Compound & System & Method & Remark & Result \\
\hline
the reaction HBr* → Br* + H* on Al-terminated γ-TiAl(110) & - & RPBE//rev-vdW-DF2 & - & forward barrier E$_a$,fwd, referenced to the adsorbed reactant 0.06 eV; TS energy vs. gas-phase reactant 0.04 eV \\
the reaction Ni(CH3N(CH2)CH2CH(CH3)O)(dmap)* → Ni(dmap)* + CH3N(CH2)CH2CH(CH3)O* on Ni-terminated δ-Ni2Si(100) (axes b < a < c) & dmap: 1-dimethylamino-2-propoxide & rev-vdW-DF2 & this method missed its lab check; the saddle has no imaginary mode on a rigid slab & forward barrier E$_a$,fwd, referenced to the adsorbed reactant 0.75 eV \\
scission of surface-bound CCC into surface-bound C2 and a carbon adatom on Ir(211) & - & r2SCAN+rVV10//rev-vdW-DF2 & the same calculation in rev-vdW-DF2 missed its lab check; the barrier may be too low, as DFT didn't follow the whole path & forward barrier E$_a$,fwd, referenced to the adsorbed reactant 1.29 eV \\
dissociation of adsorbed CHCHO into adsorbed CHCO and H on W(110) & - & rev-vdW-DF2 & this method missed its lab check & forward barrier E$_a$,fwd, referenced to the adsorbed reactant 0.57 eV \\
the reaction HCOOH* → HCO* + OH* on Cu(111) & - & r2SCAN+rVV10//rev-vdW-DF2 & the same calculation in rev-vdW-DF2 missed its lab check & forward barrier E$_a$,fwd, referenced to the adsorbed reactant 1.14 eV; TS energy vs. gas-phase reactant 0.52 eV \\
CH$_3$N(CH$_2$)CH$_2$* dissociation to CH$_3$N(CH)CH$_2$* + H* on the RhAl(110) surface exposing both Al and Rh & - & RPBE//rev-vdW-DF2 & - & forward barrier E$_a$,fwd, referenced to the adsorbed reactant 1.01 eV \\
CH$_3$CHCH(ads) → CH$_3$CCH(ads) + H(ads) on Si-terminated CoSi$_2$(111) & - & optB88-vdW//rev-vdW-DF2 & the same calculation in rev-vdW-DF2 missed its lab check & forward barrier E$_a$,fwd, referenced to the adsorbed reactant 1.06 eV \\
*CH$_3$CH$_2$C → *CH$_3$CHC + *H on t-MoSi$_2$(112) (tetragonal phase, Si-terminated) & - & r2SCAN+rVV10//rev-vdW-DF2 & the same calculation in rev-vdW-DF2 missed its lab check & forward barrier E$_a$,fwd, referenced to the adsorbed reactant 1.22 eV \\
the reaction cyclo[CCHCHCHCH]* → CHCHCHCCH* on Si-terminated IrSi(011) (axes b < a < c) & - & optB88-vdW//rev-vdW-DF2 & the same calculation in rev-vdW-DF2 missed its lab check; the barrier may be too low, as DFT didn't follow the whole path & forward barrier E$_a$,fwd, referenced to the adsorbed reactant 1.03 eV \\
surface reaction Ni(cyclo[C(CHCH$_3$)CHCHCHCH])(ads) → Ni(ads) + cyclo[C(CHCH$_3$)CHCHCHCH](ads) on NiAl(110) (Al/Ni termination) & - & rev-vdW-DF2 & this method missed its lab check; DFT didn't follow the whole path & forward barrier E$_a$,fwd, referenced to the adsorbed reactant 1.35 eV \\
CH$_3$OH* dissociation into CH$_3$* and OH* on Cl-precovered Rh(111) (6.0 Cl/nm²) & slab area 1.01 × 10⁻¹⁴ cm² per cell & r2SCAN+rVV10//rev-vdW-DF2 & the same calculation in rev-vdW-DF2 missed its lab check on clean surfaces' barriers; the slab's lower magnetic state isn't used & forward barrier E$_a$,fwd, referenced to the adsorbed reactant 1.97 eV; transition-state energy relative to the separately adsorbed products 1.68 eV; TS energy vs. gas-phase reactant 1.01 eV; E$_{TS}$(covered) − E$_{TS}$(clean), both relative to the gas phase -0.09 eV \\
the reaction AlH2(N(CH3)2)* → AlH2* + N(CH3)2* on Al/Sc-terminated Al3Sc(111) & - & RPBE//rev-vdW-DF2 & - & forward barrier E$_a$,fwd, referenced to the adsorbed reactant 0.84 eV; TS energy vs. gas-phase reactant -0.26 eV \\
dissociation of adsorbed BCl into adsorbed B and Cl on Ni(111) & - & r2SCAN+rVV10//rev-vdW-DF2 & the same calculation in rev-vdW-DF2 missed its lab check & forward barrier E$_a$,fwd, referenced to the adsorbed reactant 1.08 eV \\
the reaction Co(CH3CH(CH2)CH3)Cl* → CoCl* + CH3CH(CH2)CH3* on Al/Co-terminated CoAl(110) & - & RPBE//rev-vdW-DF2 & the program warned about an electronic state; the top lies below the separated reactants or products & forward barrier E$_a$,fwd, referenced to the adsorbed reactant -0.06 eV \\
decomposition of surface-bound Nb(CH$_2$)(CH$_3$) to surface-bound Nb(CH$_3$) and CH$_2$ on silicon-terminated NbSi$_2$(10-12) & - & optB88-vdW//rev-vdW-DF2 & the same calculation in rev-vdW-DF2 missed its lab check & forward barrier E$_a$,fwd, referenced to the adsorbed reactant 0.72 eV \\
O$_2$ dissociation (O$_2$* → 2 O*) on Ru(10-15) with 5.9 preadsorbed C$_2$H$_5$ per nm² & slab area 1.35 × 10⁻¹⁴ cm² per cell & RPBE//rev-vdW-DF2 & it may split as it lands; the layer has a lower arrangement that the search missed; the layer rearranges into a higher form than its reference, and a lower one may exist; the search may have missed a lower arrangement of the layer & forward barrier E$_a$,fwd, referenced to the adsorbed reactant 0.25 eV \\